{"compound": "Ga3ZnSc3Ge2 (10-10) surface", "space_group": "No. 189", "system": "5.9 Å thick", "method": "DFT-HSE06", "remark": "doubtful: it includes the strain energy of another functional's geometry", "γ_surf [J m-2]": 1.0}
{"compound": "Hf3B2", "space_group": "No. 127", "method": "SCAN", "remark": "doubtful: it includes the strain energy of another functional's geometry", "formation energy from the elements [eV atom⁻¹]": -0.5}
{"compound": "MnPbAg2Cl6", "space_group": "No. 148", "method": "r2SCAN+rVV10", "net spin moment [μB/atom]": 0.5}
{"compound": "ordered Pb2SnMgTe3.5S0.5", "space_group": "No. 1", "method": "PET-OMAD-S (machine-learned potential)", "speed of sound (shear waves, polycrystal) [km/s]": 1.628, "elastic-constant Debye temperature TD [K]": 174.1}
{"compound": "Ga4N2PAs", "space_group": "No. 8", "method": "DFT-PBEsol", "formation energy from the elements [eV atom⁻¹]": -0.2}
{"compound": "Nb3Al2C", "space_group": "P4132", "system": "Ga substituting for Al, 1 in 8", "method": "BEEF-vdW", "ΔE_sub [eV]": 0.1}
{"compound": "Bi3Ni (010) surface", "space_group": "No. 62", "system": "10.2 Å thick", "method": "HISS", "vacuum work function [eV]": 4.3}
{"compound": "Al5GaAs3Sb3", "space_group": "No. 6", "system": "neutral As-on-Al antisite (site 3 of 5), simulation box of 48 atoms", "method": "evGW@r2SCAN", "calculated largest energy gap near the Fermi level [eV]": 0.799, "calculated HOMO-LUMO gap [eV]": 0.799}
{"compound": "Ga4BP4Sb (11-20) surface", "space_group": "No. 160", "system": "3.8 Å thick", "method": "DFT-HSE06", "electron affinity [eV]": 3.7}
{"compound": "Al6FeGe2", "space_group": "No. 189", "method": "DFT-PBEsol", "single-crystal elastic constant C33 [GPa]": 150.6, "single-crystal elastic constant C44 [GPa]": 50.26, "Hill-averaged Poisson ratio": 0.262, "longitudinal sound speed in the polycrystalline material [km/s]": 6.204, "speed of sound (shear waves, polycrystal) [km/s]": 3.522, "elastic-constant Debye temperature TD [K]": 465.3}
{"compound": "pyrite-type GeN2 (110) surface", "system": "5.0 Å thick", "method": "DFT (LDA)", "remark": "doubtful: it includes the strain energy of another functional's geometry", "γ_surf [J m-2]": 2.6}
{"compound": "Al3Ir6Y2B", "space_group": "No. 187", "method": "DFT (LDA)", "remark": "doubtful: it includes the strain energy of another functional's geometry", "E_mix (ref. YIr3B2 and YIr3Al2, both P6/mmm) [meV atom⁻¹]": 75.53}